Simulation summary

- bare Ru(0001) surface, reaction Ru(EtCp)2 → C14H17Ru* + H* (by C-H scission; Ru(EtCp)2 = bis(ethylcyclopentadienyl)ruthenium) at a full inhibitor layer of (dimethylamino)trimethylsilane (bound by SiMe3(NMe2) → SiC5H14N* + ½ H2; 1.9 per nm²), 1.57 nm² cell: r²SCAN+rVV10 (remark: the inhibitors move aside, over an unknown barrier) QTAIM charge of the reacting Ru atom at the transition state 0.11 e, QTAIM charge of the reacting C atom at the transition state -0.24 e, QTAIM charge of the reacting H atom at the transition state -0.02 e
- amorphous Ta2O5 with 4.7 OH per nm², carrying the product of O-H* + Ru(dmbd)(CO)3 → O-Ru(CO)3(dmbd·H)*, reaction Ru(CO)3(dmbd·H)* + H2 → RuH(CO)3* + dmbd·H2, 1.27 nm² cell: r²SCAN+rVV10 (remark: one patch of a glass that a learned potential made; the precursor's own reaction is doubtful; the slab has a lower form) QTAIM charge of the reacting Ru atom at the transition state 1.06 e, QTAIM charge of the reacting C atom at the transition state -0.23 e